crystal	symmetry	case	functional	result
MgHfB4	Pmmm	Ti replacing Hf (TiHf), 25% Ti	GGA-PBE	DOS near EF (about ±0.4 eV) 0.232 states/eV per atom
WVC2	Pmm2	B substituting for C (next to 4 V and 2 W), 25% B	GGA-PBE	DOS near EF (about ±0.4 eV) 0.785 states/eV per atom; spin polarisation of the electronic states near the Fermi level -4.57 %; net spin magnetic moment per cell 0.460 μ_B; max. atomic spin moment ms 0.131 μ_B